{"formula": "NbTe2", "sg": "No. 194", "xc": "DFT (LDA)", "N(E) within ~0.4 eV of EF [states/eV per atom]": 0.657}
{"formula": "AuAs2F12", "sg": "No. 2", "xc": "r²SCAN+D3(BJ)", "N(E) within ~0.4 eV of EF [states/eV per atom]": 0.180}
{"formula": "La8Ge5Sn", "sg": "I-4", "case": "neutral La vacancy (3-fold site), 28-atom cell", "xc": "HSE03", "N(E) within ~0.4 eV of EF [states/eV per atom]": 0.554}
{"formula": "Sr3Pd4Sb4", "sg": "No. 47", "case": "neutral Sr self-interstitial (Sr_i), 33-atom cell", "xc": "DFT-HSE06", "N(E) within ~0.4 eV of EF [states/eV per atom]": 0.232}
{"formula": "Ti9Ta2Pd16", "sg": "Cm", "case": "close pair", "xc": "DFT-HSE06", "N(E) within ~0.4 eV of EF [states/eV per atom]": 0.521}
{"formula": "A15 Ta3Au", "sg": "No. 223", "case": "Ir substituting for Au (Ir_Au), 1 in 8", "xc": "DFT (LDA)", "N(E) within ~0.4 eV of EF [states/eV per atom]": 1.059}
{"formula": "NbCrTe5", "sg": "P21/m", "xc": "DFT-HSE06", "N(E) within ~0.4 eV of EF [states/eV per atom]": 0.173, "spin polarization near the Fermi level [%]": 16.15, "highest spin magnetic moment among all atomic sites [Bohr magnetons]": 3.271}
{"formula": "BaAuCu", "sg": "No. 187", "xc": "HISS", "remark": "doubtful", "N(E) within ~0.4 eV of EF [states/eV per atom]": 0.318}